First-principles data

Calculations on Ta6AlSi (Pm-3) with r2SCAN meta-GGA yield a plasma energy of 4.32 eV, a root-mean-square Fermi velocity of 3.09 ×10⁵ m/s and a resistivity–mean free path product (ρλ) of 8.64 ×10⁻¹⁶ Ω m².
With r2SCAN meta-GGA, we obtain for Hf3Zr2Pt2 (C2/m) a plasma energy of 2.77 eV, a root-mean-square Fermi velocity of 2.91 ×10⁵ m/s, a resistivity–mean free path product (ρλ) of 19.9 ×10⁻¹⁶ Ω m², a lowest Drude plasma frequency of 2.23 eV, a Drude plasma energy (maximum over directions) of 3.37 eV and a ρ_0λ along the best axis of 13.8 ×10⁻¹⁶ Ω m².
Calculations on Pt2Ag3 (Pm) with r2SCAN meta-GGA yield a plasma energy of 5.01 eV, a root-mean-square Fermi velocity of 5.96 ×10⁵ m/s, a resistivity–mean free path product (ρλ) of 13.1 ×10⁻¹⁶ Ω m², a lowest Drude plasma frequency of 4.09 eV, a Drude plasma energy (maximum over directions) of 6.31 eV and a ρ_0λ along the best axis of 8.19 ×10⁻¹⁶ Ω m².
Calculations on Zr6FeRu5 (Immm) with r2SCAN meta-GGA yield a plasma energy of 3.24 eV, a root-mean-square Fermi velocity of 4.66 ×10⁵ m/s, a resistivity–mean free path product (ρλ) of 24.8 ×10⁻¹⁶ Ω m², a lowest Drude plasma frequency of 3.19 eV, a Drude plasma energy (maximum over directions) of 3.28 eV and a ρ_0λ along the best axis of 23.7 ×10⁻¹⁶ Ω m².
With r2SCAN meta-GGA, we obtain for Ti2FeIr2CuAl2 (P-4m2) a plasma energy of 3.45 eV, a root-mean-square Fermi velocity of 3.65 ×10⁵ m/s, a resistivity–mean free path product (ρλ) of 15.9 ×10⁻¹⁶ Ω m², a lowest Drude plasma frequency of 3.33 eV, a Drude plasma energy (maximum over directions) of 3.50 eV and a ρ_0λ along the best axis of 15.4 ×10⁻¹⁶ Ω m².
Calculations on Ni7Ga3 (C2/m) with r2SCAN meta-GGA yield a plasma energy of 2.66 eV, a root-mean-square Fermi velocity of 2.59 ×10⁵ m/s, a resistivity–mean free path product (ρλ) of 20.4 ×10⁻¹⁶ Ω m², a lowest Drude plasma frequency of 2.18 eV, a Drude plasma energy (maximum over directions) of 3.08 eV and a ρ_0λ along the best axis of 17.4 ×10⁻¹⁶ Ω m².
With r2SCAN meta-GGA, we obtain for Ta2Ru3Pd3 (Pmmm) a plasma energy of 4.87 eV, a root-mean-square Fermi velocity of 4.75 ×10⁵ m/s, a resistivity–mean free path product (ρλ) of 11.0 ×10⁻¹⁶ Ω m², a lowest Drude plasma frequency of 3.83 eV, a Drude plasma energy (maximum over directions) of 5.61 eV and a ρ_0λ along the best axis of 7.96 ×10⁻¹⁶ Ω m².
Calculations on Ag2AuIn (I-4m2) with r2SCAN meta-GGA yield a plasma energy of 8.70 eV, a root-mean-square Fermi velocity of 14.1 ×10⁵ m/s, a resistivity–mean free path product (ρλ) of 9.26 ×10⁻¹⁶ Ω m², a lowest Drude plasma frequency of 8.43 eV, a Drude plasma energy (maximum over directions) of 9.21 eV and a ρ_0λ along the best axis of 8.28 ×10⁻¹⁶ Ω m².